DFT results

compound; symmetry; method; result
Ca5Si2O8(SO4); Pnma; r²SCAN; "stiffness coefficient c44 50.9 GPa; stiffness coefficient c55 35.5 GPa; stiffness coefficient c66 44.5 GPa"
Zr4Ni3Ir; Pmm2; r²SCAN; "average volume of zirconium atoms by Bader partitioning 14.3 Å^3; average volume of nickel atoms by Bader partitioning 18.5 Å^3; average volume of iridium atoms by Bader partitioning 24.1 Å^3"
Sr2LaN2; R-3m; r2SCAN+rVV10; "ε1 at 633 nm 6.1; imaginary permittivity ε″ at 633 nm 4.7"
U2N2Se; P-3m1; r²SCAN; density of states at the Fermi energy 0.78 per eV per atom
rhombohedral Ag2Cl6LaTl; R3; r2SCAN+rVV10; "average Tl Bader charge 0.78 e; average Ag Bader charge 0.62 e; average La Bader charge 2.12 e; average Cl Bader charge -0.69 e"
Y3Pd20Ge6; Fm-3m; r²SCAN; "CIELAB lightness 73; CIELAB red-green coordinate a* 6; b* value -2; C* (CIELAB color) 6"
monoclinic cesium cadmium triiodide (CsCdI3); C2/m; r2SCAN+rVV10; "energy above the hull (EAH) 16 meV/atom; cohesive energy per atom 2.44 eV per atom; crystallographic density Dx 4.58 g/cm³; ΔEf with SOC -1.130 eV per atom"
Ba2Mg3ZnGe4; P-4m2; r²SCAN; resistivity × MFP, worst axis 690 ×10⁻¹⁶ Ω m²
Ni6AlSn; P4/mmm; r²SCAN; N(EF) including spin-orbit coupling 0.42 per eV per atom
Cd(C2H6OS)2(SCN)2; P-1; r²SCAN; non-SOC r2SCAN band gap 4.37 eV
orthorhombic HgIn4Te3; Pmn21; r2SCAN+rVV10; "G-modulus 7.5 GPa; E 20.8 GPa; ν 0.39; crystallographic density Dx 5.81 g/cm³; bulk modulus under hydrostatic loading 30.5 GPa; elastic anisotropy index Aᵁ 0.14"
orthorhombic Au7Cu5La; Imm2; r²SCAN; "Au 5d electron count per atom (filled states) 9.7; occupied Au 5d band centre relative to EF -4.69 eV"
Mg6CrS8; Fm-3m; r²SCAN; "imaginary part of the interband dielectric function at 0.5 eV 13; imaginary part of the interband dielectric function at 0.75 eV 5.9; imaginary part of the interband dielectric function at 1 eV 4.9; imaginary part of the interband dielectric function at 1.25 eV 1.3; imaginary part of the interband dielectric function at 1.5 eV 0.95; imaginary part of the interband dielectric function at 2 eV 0.78"
LaY2Sc2; P4/mbm; r²SCAN; calculated bandgap 0.00 eV
tetragonal Ge3La2MgZn4; P-4m2; r²SCAN; "average volume of lanthanum atoms by Bader partitioning 23.4 Å^3; average volume of magnesium atoms by Bader partitioning 7.0 Å^3; average volume of zinc atoms by Bader partitioning 18.5 Å^3; average volume of germanium atoms by Bader partitioning 24.0 Å^3"
USeBr; P-1; r2SCAN+rVV10 shifted to the HSE06 gap; "refractive index at 589 nm in a direction 54° from the b axis 2.68; refractive index at 589 nm at 20° to the c axis 2.93; refractive index at 589 nm in a direction 36° from the b axis 3.02"
Rb2KMnO4; Imm2; r2SCAN+U; "hole mass along the a-axis 2.6 m_e; effective hole mass parallel to b 4.9 m_e; hole effective mass along the c axis 7.6 m_e"
Li2Ba2ThSe5; C2/m; HSE; calculated bandgap 2.15 eV
trigonal Br6CdPaTl; P-31c; r2SCAN+rVV10; "on-site magnetic moment m_Cd 0.31 Bohr magnetons; on-site magnetic moment m_Pa 1.16 Bohr magnetons"
CaMg3Au2; Pmc21; r²SCAN; "Ca 3d partial density of states at the Fermi level per eV per Ca atom 0.51; Au 5d partial density of states at the Fermi level per eV per Au atom 0.038"
monoclinic Sr2CmOsO6; P21/c; r²SCAN; "me* along b 0.49 m_e; electron mass 7° off the a-axis 0.57 m_e; electron effective mass at 7° from c* 1.0 m_e"
tetragonal O5Ra3Ti; I4/mcm; r2SCAN shifted to the HSE06 gap; "direct optical absorption onset E_onset at 1 μm⁻¹ 4.73 eV; calculated excess of the optical onset over the energy gap 0.57 eV; direct optical absorption onset E_onset at 10 μm⁻¹ 5.50 eV; α at 589 nm (direct transitions only) 0.00 per μm; theoretical maximum power conversion efficiency of a 0.5 μm thick solar cell from direct absorption 0.0 %"
tetragonal CCrInSc2; P4/mmm; r²SCAN; "average volume of scandium atoms by Bader partitioning 11.1 Å^3; average volume of chromium atoms by Bader partitioning 15.1 Å^3; average volume of indium atoms by Bader partitioning 32.1 Å^3; average volume of carbon atoms by Bader partitioning 15.4 Å^3"
rhombohedral Ba2Pt9Sr; R-3m; r²SCAN; "reflectivity for light of wavelength 450 nm 52 %; reflectivity for light of wavelength 550 nm 56 %; reflectivity for light of wavelength 633 nm 60 %; reflectivity for light of wavelength 650 nm 60 %"